Calculated properties

compound, system, functional, remark, result
the reaction Ru(EtCp)2* + O* → Ru(EtCp)* + cyclo[C(CH2CH3)(O)CHCHCHCH]* on Ru(0001) precovered with 7.5 O per nm², 1.59 nm² cell, harmonic transition-state theory on optB88-vdW//rev-vdW-DF2, "the same calculation in rev-vdW-DF2 missed its lab check on clean surfaces' barriers; the path may rise further; only an estimate, as no saddle converged; may be too fast, as any rise to the separated fragments isn't counted", "log10 of the forward rate constant in s⁻¹ (200 °C, per site at unit coverages) -1.9; log10 of the forward rate constant in s⁻¹ (300 °C, per site at unit coverages) 0.6; log10 of the forward rate constant in s⁻¹ (400 °C, per site at unit coverages) 2.4"
reaction Ir(acac)3* → Ir(CH₃C(O)CC(CH₃)O)(acac)2* + H* on Ir(111) precovered with 23.0 B per nm², "1.61 nm² cell, acac: acetylacetonate", harmonic transition-state theory on r2SCAN+rVV10//rev-vdW-DF2, "the same calculation in rev-vdW-DF2 missed its lab check on clean surfaces' barriers; the layer has a lower arrangement that the search missed; the barrier may be too high, as the path starts above the reactants' lowest state; the search may have missed a lower arrangement of the layer; may be too fast, as any rise to the separated fragments isn't counted", log10 of the forward rate constant in s⁻¹ (200 °C) -3.5; log10 of the forward rate constant in s⁻¹ (300 °C) -0.8; log10 of the forward rate constant in s⁻¹ (400 °C) 1.1; log10 of the reaction probability per collision from the gas (300 °C) -1.9
CH₃NH* dissociation to CH₃* + NH* on NiAl(100)-Al, -, harmonic transition-state theory on RPBE//rev-vdW-DF2, -, "log10 of the forward rate constant in s⁻¹ (200 °C) -7.9; log10 of the forward rate constant in s⁻¹ (300 °C) -4.1; log10 of the forward rate constant in s⁻¹ (400 °C) -1.3; log10 of the backward rate constant in s⁻¹ (300 °C, per site at unit coverages) -9.3"
conversion of adsorbed Rh(acac)(CO)₂ into Rh(CH₃C(O)CHC(CH₂)O)(CO)₂* and H* on Rh(211) pre-covered with 7.9 NH species nm⁻², "1.78 nm² cell, acac: acetylacetonate", harmonic transition-state theory on optB88-vdW//rev-vdW-DF2, "the same calculation in rev-vdW-DF2 missed its lab check on clean surfaces' barriers; may be too fast, as any rise to the separated fragments isn't counted", "log10 of the forward rate constant in s⁻¹ (200 °C) -4.7; log10 of the forward rate constant in s⁻¹ (300 °C) -1.8; log10 of the forward rate constant in s⁻¹ (400 °C) 0.3; log10 of the reaction probability per collision from the gas (300 °C, if the layer doesn't block it) -2.7"
"CCCC(CF₃)O* → CCCC(CF₂)O* + F*, Al/Cu-terminated θ-CuAl₂(101)", -, harmonic transition-state theory on RPBE//rev-vdW-DF2, the surface itself rearranges, "log10 of the forward rate constant in s⁻¹ (200 °C) 6.8; log10 of the forward rate constant in s⁻¹ (300 °C) 7.8; log10 of the forward rate constant in s⁻¹ (400 °C) 8.6; log10 of the backward rate constant in s⁻¹ (300 °C, per site at unit coverages) -2.9"
dissociation of adsorbed CH₃CH(CH₃)OH into adsorbed CH₃CH(CH₃)O and H on Cl-precovered Mo(110) (8.0 Cl atoms per nm²), lateral cell area: 1.12 nm², harmonic transition-state theory on r2SCAN+rVV10//rev-vdW-DF2, "the same calculation in rev-vdW-DF2 missed its lab check on clean surfaces' barriers; the layer rearranges into a higher form than its reference, and a lower one may exist; may be too fast, as any rise to the separated fragments isn't counted", log10 of the forward rate constant in s⁻¹ (200 °C) 8.3; log10 of the forward rate constant in s⁻¹ (300 °C) 9.1; log10 of the forward rate constant in s⁻¹ (400 °C) 9.7
"cleavage of the ring–SiI₃ bond in cyclo[C(CH₃)(SiI₃)CHCHCHCH]*, giving (MeCp)* and SiI₃*, on the (021) face of ZrSi₂ terminated by Si (axes c < a < b)", -, harmonic transition-state theory on rev-vdW-DF2, this method missed its lab check on barriers, "log10 of the forward rate constant in s⁻¹ (200 °C) 4.0; log10 of the forward rate constant in s⁻¹ (300 °C) 5.8; log10 of the forward rate constant in s⁻¹ (400 °C) 7.0; log10 of the backward rate constant in s⁻¹ (300 °C, per site at unit coverages) -7.5; log10 of the reaction probability per collision from the gas (300 °C) -3.2"
reaction Ni(tmeda)Cl2* + SiH3* → Ni(tmeda)Cl* + SiH3Cl* on Ni/Si-terminated NiSi(010) (axes b < a < c), tmeda: tetramethylethylenediamine, harmonic transition-state theory on RPBE//rev-vdW-DF2, "a pose with a barely broken bond is lower; the path may rise further; may include a sideways shift of the top layer, which this method favours; only an estimate, as no saddle converged", "log10 of the forward rate constant in s⁻¹ (200 °C, per site at unit coverages) 7.0; log10 of the forward rate constant in s⁻¹ (300 °C, per site at unit coverages) 7.9; log10 of the forward rate constant in s⁻¹ (400 °C, per site at unit coverages) 8.6"
Ti(CH₃)₂* + H* -> Ti(CH₃)* + CH₄* on Si/Ti-terminated C54 TiSi₂ (131) (lattice parameters a < b < c), -, harmonic transition-state theory on r2SCAN+rVV10//rev-vdW-DF2, "the same calculation in rev-vdW-DF2 missed its lab check on barriers; the saddle is only one stage's, and another may be higher; DFT didn't follow the whole path", "log10 of the forward rate constant in s⁻¹ (200 °C, per site at unit coverages) -2.2; log10 of the forward rate constant in s⁻¹ (300 °C, per site at unit coverages) 0.6; log10 of the forward rate constant in s⁻¹ (400 °C, per site at unit coverages) 2.5; log10 of the backward rate constant in s⁻¹ (300 °C, per site at unit coverages) 5.2"
the reaction Ru(Me-amd)2(CO)2* → Ru(Me-amd)(CO)2* + Me-amd* on Al-terminated RuAl(100) precovered with 1.9 Me-amd per nm², "1.61 nm² cell, Me-amd: N,N'-dimethylacetamidinate", harmonic transition-state theory on optB88-vdW//rev-vdW-DF2, "the same calculation in rev-vdW-DF2 missed its lab check on clean surfaces' barriers; DFT didn't follow the whole path; may be too fast, as any rise to the separated fragments isn't counted", log10 of the forward rate constant in s⁻¹ (200 °C) 6.0; log10 of the forward rate constant in s⁻¹ (300 °C) 7.2; log10 of the forward rate constant in s⁻¹ (400 °C) 8.0
the reaction Al(CH3CH(CH2)CH3)3Cl* → Al(CH3CH(CH2)CH3)3* + Cl* on Al-terminated Ni2Al3(10-11), -, harmonic transition-state theory on r2SCAN+rVV10//rev-vdW-DF2, the same calculation in rev-vdW-DF2 missed its lab check on barriers; no saddle was found on the path, "log10 of the forward rate constant in s⁻¹ (200 °C) 8.9; log10 of the forward rate constant in s⁻¹ (300 °C) 9.9; log10 of the forward rate constant in s⁻¹ (400 °C) 10.7; log10 of the backward rate constant in s⁻¹ (300 °C, per site at unit coverages) 7.7"
the reaction SiHI2* → SiI2* + H* on Si/Ti-terminated Ti5Si3(0001), -, harmonic transition-state theory on r2SCAN+rVV10//rev-vdW-DF2, "the same calculation in rev-vdW-DF2 missed its lab check on barriers; run without spin, with rev-vdW-DF2's change with spin added; the program warned about an electronic state", "log10 of the forward rate constant in s⁻¹ (200 °C) 8.3; log10 of the forward rate constant in s⁻¹ (300 °C) 9.2; log10 of the forward rate constant in s⁻¹ (400 °C) 9.8; log10 of the backward rate constant in s⁻¹ (300 °C, per site at unit coverages) 0.8"